Within DFT-r2SCAN, an ultrathin sheet of ordered ZrS₁.₂₅Se₀.₇₅ is found to have a mh* (harmonic average over directions) of 0.236 m0.
Within GFN1-xTB (tight binding), rock salt GaAs (Fm-3m) is found to have a Hill-averaged shear modulus GH of 22.07 GPa, a Young's modulus (Voigt–Reuss–Hill average) of 59.74 GPa, a relative energy vs. the sphalerite-type polymorph of 213.3 meV/atom, an isotropic Poisson ratio (VRH) of 0.353, a vL (polycrystal) of 3.988 km/s and a shear sound speed (polycrystalline) of 1.900 km/s. As measured, GaAs (F-43m) has a shear modulus of 47 GPa (polycrystal, 298 K), a Young's modulus of 117 GPa, a Poisson's ratio of 0.25, a longitudinal speed of sound of 5.24 km/s and a transverse speed of sound of 3.35 km/s (single crystal, 300 K, piezoelectrically active shear mode).
K₂ZrO₃ (Pnma) (+2.25% shear strain between [001] and [010]) was studied in DFT (LDA), where its mh* (harmonic average over directions) equals 2.423 m0.
An ultrathin sheet of ZrSnN₂Cl₂ (+1% biaxial strain in its plane) was studied in DFT-PBEsol, where its CBM depth below vacuum equals 5.71 eV.